Computed values

* Si₂Cl₆* → SiCl₂SiCl₃* + Cl* step on a CoSi(100) slab with Co/Si termination and 2.6 Me-amd per nm² already adsorbed, 1.56 nm² cell, Me-amd: N,N'-dimethylacetamidinate: harmonic transition-state theory on RPBE//rev-vdW-DF2 (remark: the saddle has no imaginary mode on a rigid slab; may be too fast, as any rise to the separated fragments isn't counted; the reactant is unbound in this method, so this means little) log10(k_1/s⁻¹), forward step, T = 200 °C 11.6, log10(k_1/s⁻¹), forward step, T = 300 °C 11.8, log10(k_1/s⁻¹), forward step, T = 400 °C 12.0
* the reaction CH3OH* → CH2OH* + H* on Ir(111) precovered with 2.5 Me-amd per nm², 1.61 nm² cell, Me-amd: N,N'-dimethylacetamidinate: harmonic transition-state theory on optB88-vdW//rev-vdW-DF2 (remark: the same calculation in rev-vdW-DF2 missed its lab check on clean surfaces' barriers) log10(k_1/s⁻¹), forward step, T = 200 °C 3.2, log10(k_1/s⁻¹), forward step, T = 300 °C 4.7, log10(k_1/s⁻¹), forward step, T = 400 °C 5.8, log₁₀(k_−1/s⁻¹), reverse step, per site with θ = 1 for each reacting adsorbate, T = 300 °C 6.4, log10 of the reactive sticking coefficient at 300 °C, neglecting site blocking by the layer -4.1
* elementary step CH₃CH₂CH₂C* + * → CH₃CH₂CHC* + H* on Rh(100): harmonic transition-state theory on RPBE//rev-vdW-DF2 log10(k_1/s⁻¹), forward step, T = 200 °C 7.7, log10(k_1/s⁻¹), forward step, T = 300 °C 8.7, log10(k_1/s⁻¹), forward step, T = 400 °C 9.4, log₁₀(k_−1/s⁻¹), reverse step, per site with θ = 1 for each reacting adsorbate, T = 300 °C 8.4
* the reaction HCHO* → HCO* + H* on Mo(110) precovered with 1.7 PhEt per nm², 1.75 nm² cell, PhEt: ethylbenzene: harmonic transition-state theory on r2SCAN+rVV10//rev-vdW-DF2 (remark: the same calculation in rev-vdW-DF2 missed its lab check on clean surfaces' barriers; the search may have missed a lower arrangement of the layer) log10(k_1/s⁻¹), forward step, T = 200 °C 9.8, log10(k_1/s⁻¹), forward step, T = 300 °C 10.4, log10(k_1/s⁻¹), forward step, T = 400 °C 10.8, log₁₀(k_−1/s⁻¹), reverse step, per site with θ = 1 for each reacting adsorbate, T = 300 °C 4.6